Simulation summary

With rVV10, we obtain for InSc3STe5 (Cm) (remark: doubtful: the gap is so narrow that the bands may be crossed or inverted) a theoretical band gap of 0.1 eV.
With DFT (PBEsol), we obtain for Cu2Zn2F7 (C2/m) a formation energy per atom of -1.7 eV atom⁻¹.
With PBEsol+DMFT, we obtain for La3Ru2Al3 (C2/m) a largest lasting magnetic moment of any d shell in the paramagnetic regime of 0.074 μ_B, a max. d-shell μ_inst of 1.464 μ_B and a quasiparticle mass enhancement of 1.059.
Calculations on NbIrGa5 (P4/mmm) with LAK yield a DOS near EF (about ±0.2 eV) of 0.464 states/eV per atom.